Task: estimate the r²SCAN-D4//PBE0-D3(BJ) result for the gas-phase reaction ZnCl(NiPr2) → ZnCl + NiPr2 (remark: not checked against measurements).
Answer: bond-breaking enthalpy at 298 K 274.5 kJ mol⁻¹

Q: What does RPBE + transition-state theory with a kT/h prefactor give for regular Si-Si bond near the Si4O5N2/Si(001) interface (1.0 Å into the Si from interface 1, total charge 0, reaction: Si-Si + HF → Si-F + H-Si) (remark: one path at one site in one model; not checked against measurements)?
A: The order of magnitude, log10(k/s⁻¹), of the forward rate with zero-point vibrational energy correction at 125 °C is -2.7, the order of magnitude, log10(k/s⁻¹), of the forward rate with zero-point vibrational energy correction at 400 °C is 3.9, the zero-point-corrected log10 of the reverse reaction rate in s⁻¹ at 125 °C is -7.1 and the zero-point-corrected log10 of the reverse reaction rate in s⁻¹ at 400 °C is 1.3.